Simulation summary

Crystal & Space group & System & Functional & Remark & Result & experiment \\
\hline
TiNiGe & P4/nmm, tetragonal & - & MACE-MPA-0 (machine-learned potential) & - & V/N 14.2 Å^3/atom & - \\
B1 InN & - & +2.4% biaxial strain in the (001) plane & PBEsol & - & calculated bandgap energy 0.00 eV & unstrained InN (P63mc): band gap 0.7 eV (approximate) \\
PbSrTi$_{2}$O$_{6}$ & P4/mmm, tetragonal & at 10 GPa & revPBE & - & hole conductivity effective mass (directional harmonic mean) 0.500 m₀ & - \\
Bi2ScAlO6 & P-6m2 & - & MACE-MPA-0 (machine-learned potential) & - & elastic stiffness coefficient c$_{44}$ 76.69 GPa; polycrystalline Poisson's ratio ν (Hill average) 0.351; aggregate compressional wave velocity V$_{P}$ 5.238 km s⁻¹; shear sound speed (polycrystalline) 2.507 km s⁻¹; θ$_{D}$ from elastic constants 348.3 K & - \\
RuCoNi$_{2}$ & P-6m2, hexagonal & - & LDA & - & net magnetic moment μ 0.65 μ_B/atom & - \\
Pb$_{2}$ZrSiO$_{6}$ & Amm2, orthorhombic & - & MACE-MPA-0 (machine-learned potential) & - & V/N 14.1 Å^3/atom & - \\
zinc-blende AlP & F-43m & -3% uniaxial strain along [110] & PET-OMat-S (machine-learned potential) & without LO-TO splitting & highest-frequency Γ mode without LO–TO splitting 437 cm⁻¹ & unstrained AlP (F-43m): zone-centre TO phonon 54.3 meV, or 438 cm⁻¹ \\
wurtzite MgTe & P63mc & +1.5% biaxial strain in the (10-10) plane & HSE06 & - & calculated lowest direct bandgap 3.122 eV & unstrained MgTe (β, wurtzite, P63mc): band gap 3.49 eV (direct) \\
CuFeSeTe & Pmm2, orthorhombic & - & rev-vdW-DF2 & - & near-Fermi-level density of states (DOS, window half-width ≈ 0.2 eV) 0.830 states/eV per atom; average v$_{F}$ 2.525 10⁵ m/s; near-E$_{F}$ spin polarization -23.99 %; largest on-site spin moment 2.551 μ_B & - \\
Au3Si & Fm-3m & - & PET-OMat-S (machine-learned potential) & without LO-TO splitting & highest-frequency Γ mode without LO–TO splitting 117 cm⁻¹ & - \\
SnZnO$_{2}$ & P4mm, tetragonal & - & r²SCAN+D3(BJ) & - & V/N 16.8 Å^3/atom & - \\
ordered Cd$_{0.5}$Hg$_{0.5}$S & P3m1, trigonal & -2.4% biaxial strain in the (10-10) plane & PET-OMAD-S (machine-learned potential) & without LO-TO splitting & highest-frequency Γ mode without LO–TO splitting 299 cm⁻¹ & - \\